Simulation summary

At the r2SCAN on r2SCAN+rVV10 geometries level, a surface Si atom (bonded to H, O and 2 C, and to B of the adsorbate; 1.5 Å below the adsorbate-free surface's top heavy atom) beside reacted BH3 (turned into CH6B (with CH3 from the slab, on Si)) on SiO2(101) (α-cristobalite, OSiMe3: 2.4 nm⁻², OH: 2.4 nm⁻²) (coverage = 0.61/nm2) (remark: one of several forms of this termination; other products may be lower) shows an initial-state Bader charge of Si (no core hole) of 2.87 e and a Bader charge of Si with the core hole (hole charge included) of 2.09 e.

At the r2SCAN ΔSCF on r2SCAN+rVV10 geometries level, a Cl atom (bonded to Zr; accepting an H bond from N; one of 4 alike) of intact adsorbed ZrCl4 on TiN(111) with NH adsorbed at 100% of the lattice positions that the next N atoms would occupy (coverage = 1.08/nm2) (remark: not checked against measurements; an idealized termination) shows a Cl 2p3/2 binding energy shift relative to Cl bonded to Zr in gas-phase ZrCl4 (work function of the adsorbate-free surface added) of -5.63 eV, a Cl 2p3/2 BE shift, initial-state part (adsorbate-free surface WF added, reference: Cl bonded to Zr in gas-phase ZrCl4) of -3.87 eV and an electronic relaxation part of the work-function-corrected chlorine 2p3/2 XPS shift vs. Cl attached to Zr in ZrCl4 vapour (Φ of the adsorbate-free surface added) of -1.76 eV.

According to HSE06 hybrid DFT, O interstitial defect in the vicinity of the monoclinic HfO2(001)/a-SiO2 interface (2.1 Å into the monoclinic HfO2 from interface 1, bonded to 1 O at charge +2, bonded to 1 Hf + 2 Si at charge -2) (remark: one site in one model; the defect moves or rebonds away from this site) has a net spin moment, q = 0 of 0.00 μB, a closest-neighbor bond length of the O atom, to Si, charge state 0 of 1.586 Å and an IAO charge of the O atom, charge state 0 of -0.84 e.

According to PBEsol on rescaled r2SCAN geometries, Cl_i in cubic Au (Fm-3m, No. 225) (another low-energy configuration, Cl with 6 neighboring Au, 2.06 Å from the closest Au site of the perfect crystal) (remark: not checked against measurements; the small cell strains the interstitial, raising its energy) has a ΔE without ZPE vs. the lowest-energy r2SCAN site (Cl next to 4 Au) of 0.34 eV.

At the PBEsol ΔSCF on r2SCAN+rVV10 geometries level, an O atom (bonded to C, and to Zr of the surface) of intact adsorbed acetone on bare monoclinic ZrO2(-111) (coverage 0.75 per nm²) (remark: its lab check passed, but had no case like this; a bond of the surface opens) shows an O 1s binding energy (referenced to the vacuum level of the adsorbate-free surface, calibrated to one measured line) of 535.82 eV and an O 1s CLS relative to the substrate component of 0.48 eV.

According to r2SCAN+rVV10 on r2SCAN geometries, Ag interstitial in a-Si2N2O (mean over the most stable site of each cell) (remark: not checked against measurements; a learned potential made the glass; the guest binds to a flaw of the glass in some cells; a charge between them is left out, as it didn't stay on the guest) has a charge-state transition level (+/-) referenced to the VBM of 2.08 eV.

According to r2SCAN meta-GGA, a Ga atom (bonded to 5 O; 3.66 Å from the defect) at interstitial H (charge +1; as a hydroxyl; nearest metals Zn at 2.4 Å, In at 2.7 Å, In at 2.8 Å, Zn at 2.9 Å and Ga at 3.2 Å) in amorphous multicomponent oxide with In, Ga and Zn cations in a mole ratio of 1:4:1 (remark: such values missed their lab check; a learned potential made the glass) has a gallium-71 quadrupolar coupling C_Q of 9.5 MHz and an electric-field-gradient (EFG) asymmetry η of 0.28.

At the r2SCAN with HSE06 band edges level, Ag_Hf in ordered Hf0.5Zr0.5O2 (P2_1, No. 4) (atomically ordered alloy, each species in equilibrium with its pure elemental phase) (remark: not checked against measurements) shows a defect formation energy with E_F halfway between the VBM and CBM of 10.66 eV and a stable charge state q at midgap E_F of -2 e.